Computed values

[r2SCAN+rVV10 shifted to the HSE06 gap] C16H11Cl2NO4 in P-1: index of refraction at 589 nm along a principal axis tilted 36° from a = 1.74, RI at 589 nm (vibration direction 43° from b) = 1.84, index of refraction at 589 nm along a principal axis tilted 54° from a = 2.10
[r2SCAN+rVV10] CdGe5Br12 in C2/m: effective hole mass for density of states calculations = 4.5 m_0, valence band effective density of states N_v at 300 K = 2.4e+20 cm^-3, energy spacing of the two uppermost valence bands = 0.00 eV
[r²SCAN] Li5Ce3S8 in R-3m: Li–S nearest-neighbor distance = 2.71 Å, Ce–S nearest-neighbor distance = 2.73 Å
[r2SCAN+rVV10] C7H6N4O2 in P21/c: n-type DOS effective mass = 2.1 m_0, effective density of states in the conduction band at 300 K = 7.6e+19 cm^-3, spacing of the two lowest CBs = 0.00 eV, hole eff. mass = 3.4 m_0, effective hole mass for density of states calculations = 3.2 m_0, valence band effective density of states N_v at 300 K = 1.4e+20 cm^-3
[r2SCAN shifted to the HSE06 gap] K6U5O15(AsO4)2 in P21/c: threshold energy for direct absorption of 1 per micrometer = 3.88 eV, theoretical absorption onset energy minus bandgap = 0.07 eV, threshold energy for direct absorption of 10 per micrometer = 4.62 eV, α_dir(589 nm) = 0.00 per μm, ideal PCE at 0.5 μm absorber thickness (direct transitions only) = 0.1 %
[r2SCAN+rVV10] C17H13AgClN3O4S in P-1: C–Cl nearest-neighbor distance = 1.73 Å, Ag–N nearest-neighbor distance = 2.14 Å
[r²SCAN] Sc5Au2Ga2 in Cmce: DOS at E_F with SOC = 0.58 per eV per atom
[r2SCAN+rVV10] Rb3Tl3AgCl8 in C2/m: Ag–Cl nearest-neighbor distance = 2.46 Å, Tl–Cl nearest-neighbor distance = 3.16 Å, Rb–Cl nearest-neighbor distance = 3.19 Å